DFT results

Calculations on the fluorine-chlorine pair (F_i–Cl_O) in monoclinic ZrO2 (P21/c) (charge 0, on the O site with 3 Zr at 2.05 to 2.16 Å, atom: Zr with 6 O at 2.05 to 2.34 Å, 1 F at 2.35 Å and 1 Cl at 2.90 Å, 2.2 Å from the defect) with r2SCAN ΔSCF (remark: such values missed their lab check, which had only other elements) yield a Zr 3d core-electron binding energy shift (ΔCEBE) relative to the pristine lattice of 0.34 eV, an initial-state Zr 3d binding-energy shift with respect to the pristine crystal of 0.41 eV and a core-hole screening component of the zirconium 3d XPS chemical shift vs. the defect-free crystal of -0.07 eV.

Calculations on a Zr atom (bonded to 7 O at 2.09 to 2.32 Å; 3.8 Å from the defect's centre; 3.6 Å into the orthorhombic Hf0.5Zr0.5O2 from the interface) at interstitial H (charge +1; 2.2 Å into the orthorhombic Hf0.5Zr0.5O2 from the interface) in a stack of orthorhombic Hf0.5Zr0.5O2(100) slab supported on non-crystalline SiO2 with HSE06 ΔSCF (remark: atoms' shifts narrowly missed their lab check; one small model of the interface; the alloy is an ordered stand-in) yield a core-level Zr 3d binding-energy shift (relative to the mean line inside the orthorhombic Hf0.5Zr0.5O2 without the defect) of 0.17 eV.